{"formula": "ThNi2Ge2", "sg": "I4/mmm", "case": "(001) biaxial strain, ε = -0.75%", "xc": "DFT (r2SCAN)", "strain normal to the (001) plane [%]": 0.738}
{"formula": "Fe3Ni5Zn2", "sg": "P4/mmm", "case": "+1.5% biaxial strain in the (001) plane", "xc": "DFT (PBE)", "strain normal to the (001) plane [%]": -1.769}